V3CuAg (No. 63)
functional: DFT (LDA)
remark: doubtful: it includes the strain energy of another functional's geometry
ΔE_mix vs. I4/mmm V3Ag2 and I4/mmm V3Cu2: 46.26 meV per atom